Li5BiSe4 (space group Immm, No. 71) by r2SCAN+rVV10 => magnetic moment per atom 0.00 Bohr magnetons per atom
YbAlF5 (space group C2/c) by r²SCAN => atomic volume 13.5 Å3/atom
AgRh(CO3)2 (space group P-31c, No. 163) by r2SCAN+D4 => magnetic moment per atom 0.00 Bohr magnetons per atom
Ti2Be2AlGe (space group P-6m2, No. 187) by r²SCAN => formation energy from the elements -0.38 eV/atom
SnP2S6 (space group R3, No. 146) by r2SCAN+rVV10 => me* 0.53 m0
KTaMoO6 (space group R3m, No. 160), gap: G0W0, wavelength: 285, thickness: 500 by r2SCAN with independent particles and G0W0's gap => variation of the optical absorption onset with polarisation 0.28 eV, optical absorption coefficient α at 285 nm 46.92 per μm, maximum theoretical power conversion efficiency (PCE) of a solar absorber layer 500 nm thick 4.3 %, ion-clamped dielectric constant within the independent-particle approximation (IPA) 5.32, V-number 13.0
Y3S4 (space group Pm-3m) by r²SCAN => calculated density 3.97 g cm⁻³, decomposition energy (negative if stable) 93 meV/atom, atomization energy per atom 5.75 eV/atom, density of states at the Fermi level 0.20 per eV per atom
SrAuSb (space group P6_3/mmc, No. 194) by r²SCAN => calculated density 7.96 g cm⁻³, decomposition energy (negative if stable) -132 meV/atom, atomization energy per atom 3.61 eV/atom, density of states at the Fermi level 0.03 per eV per atom
Cs2SnH2Cl4 (space group C2/m, No. 12) by r²SCAN => atomic volume 30.0 Å3/atom
Li3Ge2Cl7 (space group P1, No. 1) by r2SCAN+rVV10 => calculated density 2.73 g cm⁻³, atomization energy per atom 3.36 eV/atom
RbInO2 (space group R-3m, No. 166), carriers: electrons by PBEsol, with the gap widened to HSE06's => electronic part of the relative permittivity after widening the bandgap to that of HSE06 3.7, static dielectric constant with the band gap corrected to the HSE06 value 11.4
CaCdZnP2 (space group P2_1/m, No. 11) by r²SCAN => electron density-of-states effective mass 0.47 m0, lightest principal electron mass 0.14 m0, maximum directional electron effective mass 1.70 m0, vertical energy gap from the conduction band edge to the next band up 0.59 eV, hole density-of-states effective mass 0.53 m0, lowest hole effective mass in any crystal direction 0.28 m0